rev-vdW-DF2 predicts that an ordered monolayer of the thiol C11H25NS (R-SH → RS* + ½ H2, R = 11-aminoundecyl) on pristine TiN(100) (remark: this kind of calculation missed its lab check) has an energetically most favorable coverage on a per-molecule basis (out of 3.2, 3.74 and 4.48) of 4.48 molecules/nm².
rev-vdW-DF2 on r2SCAN+rVV10 geometries gives the reaction Si-C + HCl → Si-Cl + H-C of one molecule with one Si-C bond in amorphous silicon oxycarbide with 9% C and no H (modelled as Si42C10O64) (at one 1.89 Å bond picked as typical, with the attacked Si bonded to 2 O and 2 C, and the leaving C to 4 Si at angles of 84°, 103° and 112° to the bond) (remark: the same calculation in r2SCAN+rVV10 missed its lab check on reaction energies; the glass is a bond-switching model; other bonds change too) a net reaction energy E_rxn (reference: molecule in vacuum and empty glass matrix, negative values favorable) of 1.93 eV.
HISS predicts that Y on Al's site next to a vacancy of O in α-Al2O3 (space group R-3c) (net spin 0 μB at charge 0 and 1 μB at charge -1) (remark: such values missed their lab check) has an emission FWHM at 0 K for hole capture in charge state -1 of 0.68 eV.
LDA on r2SCAN+rVV10 geometries predicts that a slab model of the monoclinic HfO2 (001) surface (P21/c, free-standing, 6 cation layers) (2×1 cell, bare, 1 Ce_Hf per 53 Å² cell, dopants in the second cation layer) (remark: not checked against measurements) has a Ce solution energy with fluorite CeO2 as the Ce source and monoclinic HfO2 as the sink of 0.722 eV per Ce and a doping-induced change in the vacuum level difference (dopant-side surface minus opposite surface) of -0.01 eV.
G0W0@ωB97X-D3(BJ)//ωB97X-D3(BJ) predicts that gaseous IrH2 (name: iridium dihydride) (remark: not checked against measurements) has a binding energy of occupied level 7 counted down from the HOMO, degenerate levels counted once of 12.7 eV.
GGA-PBEsol gives carbon incorporated interstitially at the coincidence phase boundary between (111)-oriented Al3Sc and N-terminated, (111)-oriented TiN (1 solute per 0.87 nm², 1:4 surface unit cell match, twist angle 0°, TiN strain -3.4% and -3.4%) (remark: the same calculation in r2SCAN missed its lab check; an idealized interface, with no sites tried inside the TiN; the conductor would break within itself first) a ΔW_sep per solute atom (Rice-Wang), solute on the Al3Sc fracture surface, negative for embrittlement of -0.54 eV.
RPBE gives tetragonal titanium trialuminide (space group I4/mmm, no. 139) (tI8 D0₂₂, shear loading on (001) toward [010], all other stresses relaxed) a shear component of the Cauchy stress at an imposed shear strain of 1.4% of 1.24 GPa, a shear component of the Cauchy stress at an imposed shear strain of 3.5% of 3.09 GPa, a shear component of the Cauchy stress at an imposed shear strain of 7% of 6.07 GPa, a shear component of the Cauchy stress at an imposed shear strain of 10.5% of 8.76 GPa, a shear component of the Cauchy stress at an imposed shear strain of 14% of 11.0 GPa and a shear component of the Cauchy stress at an imposed shear strain of 17.5% of 12.7 GPa.
rev-vdW-DF2 predicts that the reaction Ni(tmeda)Cl2* + Al(N(CH3)2)2* → Ni(tmeda)Cl* + Al(N(CH3)2)2Cl* on Al-terminated Ni2Al3(10-11) (tmeda: tetramethylethylenediamine) (remark: this method missed its lab check) has a ΔE‡ from the separately adsorbed reactants of 0.50 eV.
r²SCAN gives an O atom (bonded to 3 In and 1 Ga; 3.50 Å from the defect) at an O vacancy (charge 0; the missing O was bonded to 3 In; nearest metals In at 1.6 Å, In at 1.8 Å, In at 2.3 Å, Ga at 3.6 Å and In at 3.8 Å) in In-Ga-O in the amorphous phase (In:Ga at. ratio 3:1) (remark: not checked against measurements; a learned potential made the glass; with the core hole its sign may differ) an initial-state ΔBE(O 1s) vs. the O mean in the defect-free film of -0.02 eV and an initial-state O 1s core-level binding energy shift relative to the same atom in the defect-free structure of -0.07 eV.
ωB97M-V/SMD//B3LYP-D4 predicts that the Si-O bond cleavage of Si(OH)2F-OH by aqueous HF together with HCl (3 more waters included explicitly, 1 mol dm⁻³ etchant with its components already associated, proceeds associatively) (remark: this method missed its lab check) has an overall free-energy barrier ΔG‡ (25 °C, largest climb from the reactants or any earlier minimum) of 43.8 kJ mol⁻¹ and a log10 of the per-bond transition state theory rate in s⁻¹ at 25 °C with 1 M preformed etchant complex of 5.1.
r²SCAN gives B at a vacancy trap on the Mo sublattice of hexagonal molybdenum phosphide (space group P-6m2, no. 187) (B adjacent to 3 P and 3 Mo) a B LVM energy (lowest of 3 modes, fixed host) of 39 meV, a B LVM energy (middle of 3 modes, fixed host) of 70 meV and a highest vibrational mode energy ħω of B (host atoms fixed) of 82 meV.
one-shot HSE06 on r2SCAN+rVV10 orbitals and geometries predicts that a t-Hf0.5Zr0.5O2 (110) slab in vacuum (P42/nmc, 8 cation layers) (orientation referred to a 3.6 Å × 3.6 Å × 5.2 Å cell, cation planes alternately Hf and Zr, 2 surface O per 26 Å² on each face replaced with 2 F apiece) (remark: not checked against measurements; the bare film is only metastable; it may have no barrier to the lower form; only metastable) has a ΔE_rxn per O exchanged for 2 F (clean-slab reference, HF consumed, H2O formed, negative if favored) of -2.489 eV and an ionisation energy change ΔIE from the bare film (bulk band-edge reference, two-face average) of 0.24 eV.